Simulation summary

Crystal & System & Functional & Remark & Log10 of the rate constant of crossing the barrier in s⁻¹ (from the adsorbed state, 100 °C) & Log10 of the rate constant of crossing the barrier in s⁻¹ (from the adsorbed state, 200 °C) & Log10 of the rate constant of crossing the barrier in s⁻¹ (from the adsorbed state, 300 °C) & Log10 of the rate constant of crossing the barrier in s⁻¹ (from the adsorbed state, 400 °C) \\
\hline
α-cristobalite SiO₂(101) slab with 4.9 single Si–OH groups per square nanometer of surface & reaction In-O-H* + Sn(NMe2)4 → In-O-Sn(NMe2)3* + HNMe2 (next cycle's ligand exchange; following O-H* + InMe3 → O-InMe2* + CH4 and then O-InMe2* + H2O → O-InMe(OH)* + CH4 and then O-InMe(OH)* + H2O → O-In(OH)2* + CH4; the grafted In is bonded to one O and one OH of the surface), calculated in a cell of 1.63 square nanometers & transition-state theory on RPBE//r²SCAN+rVV10 & r2SCAN+rVV10 missed its lab check on barriers; a barrierless path may exist; a higher saddle may lie on the way; a lower path may exist; the starting surface has a lower form & 8.9 & 9.8 & 10.4 & 10.8 \\